First-principles data

* TaW2C3 (P-6m2, #187): PET-OMat-S (machine-learned potential) second-order elastic constant C44 204.7 GPa, Poisson's ratio (Voigt–Reuss–Hill average) 0.235, longitudinal wave speed cL in a polycrystal 6.545 km s⁻¹, speed of sound (shear waves, polycrystal) 3.852 km s⁻¹, elastic Debye temperature θD 573.6 K